First-principles data

With DFT-HSE06, we obtain for AgIrS2 (space group #164) an electron band mass of 0.29 m_0.
Calculations on Mg2Cd2ZnTe5 (space group #44) with HLE17 yield an electron band mass of 0.17 m_0.
With SCAN, we obtain for Mg3BeN2O (space group #123) an electron band mass of 0.27 m_0.
With DFT-r2SCAN, we obtain for ScIn2SbTe6 (space group #6) an electron band mass of 0.49 m_0.
With SCAN+rVV10, we obtain for Te4As3PSe2 (space group Cm) an electron band mass of 0.10 m_0.
Calculations on CrP2 (space group #194) with DFT-HSE06 yield an electron band mass of 0.61 m_0.
With MN15-L, we obtain for ScTlSe2 (space group #194) an electron band mass of 0.42 m_0.
Calculations on In6Al2P5As3 (space group #8) with r2SCAN+SOC yield an electron band mass of 0.09 m_0.
With DFT (LDA), we obtain for Mg3HfZrTiN6 (space group #5) (remark: doubtful) an electron band mass of 0.38 m_0.
Calculations on NaCdSb (space group #129) with DFT-r2SCAN yield an electron band mass of 0.20 m_0.
With DFT-PBEsol, we obtain for Mg7HgO8 (space group #166) an electron band mass of 0.68 m_0.
Calculations on FrLuTe2 (space group #194) with mBEEF yield an electron band mass of 0.48 m_0.
Calculations on Cs2KRbAu4Se4 (space group Imm2) with mBEEF yield an electron band mass of 0.62 m_0.
Calculations on RbNaPtF6 (space group #149) with SOGGA (remark: doubtful) yield an electron band mass of 6.21 m_0.
Calculations on K6O2Se (space group #162) with DFT-r2SCAN yield an electron band mass of 0.39 m_0.
With rSCAN, we obtain for CsPbIrH6 (space group #156) an electron band mass of 0.95 m_0.